According to DFT (LDA), a (10-10) slab of ZnCdMgTe3 [P63mc] (7.7 Å film) (remark: doubtful: it includes the strain energy of another functional's geometry) has a surface energy per unit area of 0.4 J/m².